Simulation summary

Task: estimate the r²SCAN+U result for Cu2 La1 O8 Ra2 Ta1 (No. 123).
Answer: magnitude of C$_{Q}$(Ta) 1701 MHz and highest Ta NQR frequency 364 MHz

Q: What does DFT (r2SCAN) give for RuRhInSn (Pmmm)?
A: The mean atoms-in-molecules (AIM) basin volume for Ru is 17.8 Å³, the mean atoms-in-molecules (AIM) basin volume for Rh is 17.7 Å³, the mean atoms-in-molecules (AIM) basin volume for In is 14.6 Å³ and the mean atoms-in-molecules (AIM) basin volume for Sn is 15.9 Å³.

Q: What does r²SCAN+U give for Cr1 Fe2 O24 P6 Ti3 (No. 1)?
A: The average Fe Bader charge is 1.57 e, the average Cr Bader charge is 2.02 e, the average Ti Bader charge is 2.38 e, the average P Bader charge is 3.91 e and the average O Bader charge is -1.49 e.

Q: What does DFT (r2SCAN) give for Cu3 Sn1 (No. 194)?
A: The number of 3d electrons per copper atom in filled states is 9.8, the barycentre of the filled part of the Cu 3d band referenced to the Fermi energy is -3.32 eV, the number of 5s electrons per tin atom in filled states is 1.6, the barycentre of the filled part of the Sn 5s band referenced to the Fermi energy is -8.00 eV, the number of 5p electrons per tin atom in filled states is 3.3 and the barycentre of the filled part of the Sn 5p band referenced to the Fermi energy is -3.93 eV.

Q: What does DFT (r2SCAN) give for Y2Cu (Pnma)?
A: The DOS at the Fermi level is 0.80 per eV per atom.

Q: What does r²SCAN+rVV10 give for the 119Sn Mössbauer spectrum of Ag2 Br6 Cd1 Sn1 (No. 146)?
A: The Sn isomer shift relative to CaSnO$_{3}$ or SnO$_{2}$ is 4.21 mm/s, the electric quadrupole splitting at the tin nucleus is -0.09 mm/s, the Sn-site V$_{zz}$ is 1.11 ×10²¹ V/m² and the EFG asymmetry parameter η at the Sn site is 0.00.

Task: estimate the DFT (r2SCAN) result for ScInAl (P-6m2).
Answer: Drude plasma energy ħΩ_p 4.34 eV, rms Fermi velocity ⟨v_F²⟩^(1/2) 6.22 ×10⁵ m/s, λ × ρ$_{0}$ 17.5 ×10⁻¹⁶ Ω m², ħω_p,min 3.56 eV, maximum Drude plasma frequency 5.57 eV and resistivity–mean free path product along the best axis 11.4 ×10⁻¹⁶ Ω m²

Task: estimate the DFT (r2SCAN) result for Fe1 Ni1 Y1 (No. 74).
Answer: on-site magnetic moment m_Y -0.29 μ_B, on-site magnetic moment m_Fe 2.68 μ_B and on-site magnetic moment m_Ni 0.48 μ_B